At the r²SCAN+rVV10 level, W2V2SSe7 [P3m1] shows a magnetic moment of 0.2 μB per atom.

At the LDA level, orthorhombic Co1 Ir1 Si4 Ta2 Zr2 [C222] shows a magnetic moment of 0.1 μB per atom.